Calculated properties

Calculations on the reaction [C3H4F3S]* + HfCl4 → Cl* + [C3H4F3S]HfCl3 at a full inhibitor layer of CF3C2H4SH (bound by CF3C2H4SH + OH* → C3H4SF3* + H2O; 3.3 per nm²), less one molecule per cell, on non-crystalline HfO2 with 6.7 surface OH groups per square nanometer (1.19 nm² periodic slab, gas held at 10 Pa) with transition-state theory on r2SCAN+rVV10 (remark: not checked against measurements; from a constrained structure, not a true saddle; in the adsorbed product the ligand only bridges to the surface; one patch of a glass that a learned potential made; the constraint may raise the top; the products lie above the transition state; with estimated vibrations) yield a log10 of the net rate per site in s⁻¹ at 150 °C, for this reaction in the absence of competing ones of -7.2, a log10 of the net rate per site in s⁻¹ at 250 °C, for this reaction in the absence of competing ones of -2.9 and a log10 of the net rate per site in s⁻¹ at 350 °C, for this reaction in the absence of competing ones of -0.8.